With TASK on r²SCAN+rVV10 geometries, we obtain for the Al(111)/w-Al0.67Sc0.33N(0001)/Al(111) capacitor in short circuit (8 cation planes thick, ordered alloy with zigzag chains of the rarer cation, fcc Al strained to fit the film, abrupt single-domain model, with 1/3 O added for each outermost cation at its top interface) (remark: not checked against measurements; an electrode reconstructed; such voltages were far off in lab checks, mostly with the wrong sign) a built-in bias from the top-minus-bottom electron barrier difference at zero electric displacement of 0.45 V.
With TASK on r²SCAN+rVV10 geometries, we obtain for a polar Pca2_1 Hf0.5Zr0.5O2(111) slab between the (0001) faces of two ruthenium electrodes shorted together (6 cation planes thick, ordered alloy, hcp Ru strained to fit the film, abrupt single-domain model, polarization counted from cubic fluorite, with 1/2 O removed for each outermost cation at its top interface) (remark: not checked against measurements; such voltages were far off in lab checks, mostly with the wrong sign) a built-in bias from the top-minus-bottom electron barrier difference at zero electric displacement of -0.29 V.
With LDA on r²SCAN+rVV10 geometries, we obtain for a shorted capacitor of polar (Pca21) Hf0.5Zr0.5O2 (001) between Mo(110) electrodes (8 cation planes thick, ordered alloy, bcc Mo strained to fit the film, abrupt single-domain model, polarization counted from cubic fluorite, with 1 O removed for each outermost cation at its top interface) (remark: not checked against measurements; such voltages were far off in lab checks, mostly with the wrong sign) a built-in bias from the top-minus-bottom electron barrier difference at zero electric displacement of -0.55 V.
Calculations on an orthorhombic (Pca2_1) Hf0.5Zr0.5O2(001) ferroelectric capacitor with Ti-terminated TiN(111) electrodes at zero bias (8 cation planes thick, ordered alloy, rock-salt TiN strained to fit the film, abrupt single-domain model, polarization counted from cubic fluorite, with 1 O removed for each outermost cation at its top interface) with r²SCAN+rVV10 (remark: not checked against measurements; a band edge is near the Fermi level in r2SCAN+rVV10, so carriers may spill into the film; such voltages were far off in lab checks, mostly with the wrong sign) yield a built-in bias from the top-minus-bottom electron barrier difference at zero electric displacement of -0.05 V.
Calculations on a shorted capacitor of polar (Pca21) Hf0.5Zr0.5O2 (001) between W(110) electrodes (8 cation planes thick, ordered alloy, bcc W strained to fit the film, abrupt single-domain model, polarization counted from cubic fluorite, with 1/6 O removed for each outermost cation at its top interface) with PBEsol on r²SCAN+rVV10 geometries (remark: not checked against measurements; such voltages were far off in lab checks, mostly with the wrong sign) yield a built-in bias from the top-minus-bottom electron barrier difference at zero electric displacement of -0.08 V.
With PBEsol on r²SCAN+rVV10 geometries, we obtain for a short-circuited SrRuO3/PbTiO3/SrRuO3 (001) capacitor with a tetragonal P4mm film and RuO2-terminated electrodes (17 cation planes thick, ending in PbO, cubic perovskite SrRuO3 strained to fit the film, abrupt single-domain model, with Sr in place of all the outermost cations at its top interface) (remark: not checked against measurements; carriers spilled into the film in r2SCAN+rVV10, so barriers and fields reflect a pinned band edge, not the interface; sensitive to spin; a band edge is near the Fermi level in r2SCAN+rVV10, so carriers may spill into the film; such voltages were far off in lab checks, mostly with the wrong sign) a built-in bias from the top-minus-bottom electron barrier difference at zero electric displacement of 0.05 V.
Calculations on an MFM capacitor at 0 V (ferroelectric: tetragonal P4mm PbTiO3 (001), both electrodes: Pt (001)) (17 cation planes thick, ending in PbO, fcc Pt strained to fit the film, single domain, with Ba in place of all the outermost cations at its top interface) with PBEsol on r²SCAN+rVV10 geometries (remark: not checked against measurements; carriers spilled into the film in r2SCAN+rVV10, so barriers and fields reflect a pinned band edge, not the interface; an interface reacted; such voltages were far off in lab checks, mostly with the wrong sign) yield a built-in bias from the top-minus-bottom electron barrier difference at zero electric displacement of -0.38 V.
Calculations on the Pt(111)/w-Al0.67Sc0.33N(0001)/Pt(111) capacitor in short circuit (8 cation planes thick, ordered alloy with zigzag chains of the rarer cation, fcc Pt strained to fit the film, abrupt single-domain model, with 1/3 N removed and 1/3 O added for each outermost cation at its top interface) with PBEsol on r²SCAN+rVV10 geometries (remark: not checked against measurements; such voltages were far off in lab checks, mostly with the wrong sign) yield a built-in bias from the top-minus-bottom electron barrier difference at zero electric displacement of -0.23 V.